r2SCAN+rVV10 gives H2 adsorbed on bare Cu(111) (coverage 1.14 per nm², intact) (remark: at best metastable, as a reacted form is lower in r2SCAN+rVV10) a minimum nonbonded H(ads)···Cu(surf) distance of 2.83 Å and a largest-magnitude change in H-H bond length on adsorption (signed) of 0.005 Å.